Calculated properties

compound	space group	system	functional	remark	result
silicon nitride wet-etch step in which water, aided by H3PO4, cleaves the Si-N bond of the model cluster Si(NH2)3-N(SiH3)2 in aqueous solution	-	associative attack at 1 molar etchant, with 3 more water molecules included explicitly	r²SCAN-D4/SMD//B3LYP-D4	this method missed its lab check; probably overstates the barrier, as another protonated group would leave first; ωB97M-V's Si-N barriers are far below those from measured etch rates	ΔG‡ at 25 °C (maximum rise in G from the reactants or any prior on- or off-path minimum) 89.9 kJ/mol; log10 of the Eyring rate constant per bond (s⁻¹) at 25 °C and 1 M etchant -3.0
diamond-cubic germanium	Fd-3m, No. 227	Ga_{Ge} defect, charge state -1	PBEsol	the host's gap nearly or wholly closes in this functional	on-site IFC of Ga (isotropic) 9.7 eV/Å²
NH2 adsorbed on Mo(110) precovered with 1.1 C6H6 per nm²	-	1.75 nm² cell	optB88-vdW//rev-vdW-DF2	the same calculation in rev-vdW-DF2 missed its lab check on clean surfaces	energy of formation from NH3(g) and H2(g) -1.20 eV
zinc-blende Si0.5Ge0.5	-	P_{Si} defect, ordered alloy, q = +1	r2SCAN	such values missed their lab check; metastable, as the same atoms form a lower defect; one k-point can split like atoms by about 0.3 eV; the frozen core may make Si's shifts 10 to 20% too large	initial-state chemical shift of the Si 2p binding energy with respect to the defect-free host, averaged over 11 atoms located 3.9 Å from the center of the defect 0.29 eV
the reaction Si2H6* → SiH3SiH2* + H* on Si-terminated ZrSi2(021) (axes c < a < b)	-	-	r²SCAN+rVV10//rev-vdW-DF2	the same calculation in rev-vdW-DF2 missed its lab check; a pose with a barely broken bond is lower	transition-state energy relative to the adsorbed reactant 0.10 eV
Y/F co-substituted tetragonal Hf0.5Zr0.5O2 of space group P42/nmc, with Y on 6.25% of cation sites and F on 3.12% of anion sites	-	0 GPa, Hf15Zr15Y2O62F2 quasirandom supercell, single configuration	PBEsol	not checked against measurements	average high-frequency dielectric constant ε∞ 5.24
CCCHCC(a) → CCHCC(a) + C(a) on the ruthenium (10-11) surface	-	-	harmonic transition-state theory on RPBE//rev-vdW-DF2	-	log10(k1/s⁻¹), forward step, T = 200 °C 3.4; log10(k1/s⁻¹), forward step, T = 300 °C 5.1; log10(k1/s⁻¹), forward step, T = 400 °C 6.3; log10 of the backward rate constant in site⁻¹ s⁻¹ at 300 °C and unit coverages -0.9
amorphous In-Ga-Zn oxide (In:Ga:Zn = 1:3:6)	-	O atom (neighbours Ga at 1.93 Å (which has 4 O), Zn at 1.96 Å (3 O), Zn at 1.97 Å (4 O), In at 2.25 Å (6 O); 2.26 Å from the defect) at an O vacancy (charge 0; the missing O was bonded to 2 In, 1 Ga and 1 Zn; nearest metals Zn at 1.8 Å, In at 1.8 Å, Ga at 2.3 Å, In at 2.6 Å and Zn at 3.3 Å)	r2SCAN	not checked against measurements; a learned potential made the glass; it may ionize in a larger cell; with the core hole its sign may differ	O 1s binding energy shift without final-state effects, relative to the O average in the defect-free film 0.12 eV; O 1s binding energy shift in the initial-state approximation, relative to the same atom without the defect 0.69 eV
amorphous Al2O3 with 7.2 OH/nm²	-	MoCl5 adsorbed on a full inhibitor layer of methanethiol (bound by MeSH + OH* → CH3S* + H2O; 4.5 per nm²), less one molecule per cell,, 1.11 nm² supercell	optB88-vdW//r²SCAN+rVV10	not checked against measurements; includes a rearrangement of the surface; one patch of a glass that a learned potential made; the slab has a lower form	adsorption energy for molecular (undissociated) adsorption, negative if favourable -1.75 eV
Al3Lu	Pm-3m, No. 221	Lu excess of 0.2 at.%	r²SCAN + dilute-defect thermodynamics	this method missed its lab check on diffusion in compounds; a lower path may exist	Ea,eff(V_Lu, 300 °C), formation plus migration 7.03 eV; Q_eff (300 °C, Al antisite-vacancy pair, formation + migration) 10.68 eV; effective activation energy for divacancy-mediated diffusion at 300 °C (formation + migration) 5.70 eV; apparent activation energy for interstitial-mediated diffusion at 300 °C, Lu interstitial, formation plus migration 2.70 eV
amorphous phase of InGaZnO4 (270 K/ps quench)	-	In atom (with a share of the trapped electrons; neighbours O at 2.08, 2.11 and 2.21 Å; nearest metal Ga at 2.74 Å; 1.24 Å from the defect) at an O vacancy (charge 0; the missing O was bonded to 1 In, 2 Ga and 1 Zn; nearest metals In at 1.2 Å, Ga at 1.7 Å, Ga at 2.3 Å, Zn at 2.6 Å and In at 3.6 Å)	r2SCAN	a learned potential made the glass	sphere-projected s population difference for the same atom (defective minus defect-free) 0.14
amorphous Si3N4 with 4.3 NH2 and 4.3 NH per nm²	-	reaction N-H* + Ru(tmm)(CO)3 → N-Ru(CO)3(tmm·H)* (Ru(tmm)(CO)3 = tricarbonyl(trimethylenemethane)ruthenium) at a full inhibitor layer of benzotriazole (bound by benzotriazole + NH2* → C6H4N3* + NH3; 3.4 per nm²), 1.16 nm² cell	HSE06-D3(BJ)//r²SCAN+rVV10	not checked against measurements; a higher saddle may lie on the way; from a constrained structure, not a true saddle; its edge-sharing tetrahedra may be unusually reactive; one patch of a glass that a learned potential made; the slab has a lower form; the true top may be higher	TS energy relative to separated reactants 2.55 eV; activation energy from the adsorbed state 3.18 eV; TS energy on the inhibited surface relative to that on the uninhibited surface, each at its best site 2.20 eV